Simulation summary

Q: What does PBE0-D3(BJ)/SMD//B3LYP-D4 with no outer waters give for HPO$_4$²⁻ binding to [In(H$_2$O)$_6$]³⁺ in water to give [In(HPO$_4$)(H$_2$O)$_5$]⁺ with release of H$_2$O (ligand, in any protonation state: phosphate) (remark: the same calculation in ωB97M-V/SMD missed its lab check; the method's mean absolute error on like measurements is 8.8 log units)?
A: The log10 of the complex formation constant at 25 °C is 22.6.